Task: estimate the PET-OMat-S (machine-learned potential) result for Si₇C (space group P4̄3m).
Answer: V/N 18 A^3/atom

Task: estimate the DFT (PBEsol) result for a (112̄0)-oriented surface of SnGeSeTe (space group R3m) (8.3 Å film).
Answer: calculated band gap Eg 0.6 eV